Simulation summary

With r2SCAN meta-GGA, we obtain for monoclinic Mg4NbS4O [Cm, #8] (remark: doubtful: the cell and its end members may not have kept one structure) an energy of mixing ΔE_mix (reference states: Mg4NbO5 and Mg4NbS5, both in space group I4/m) of 90.11 meV/atom.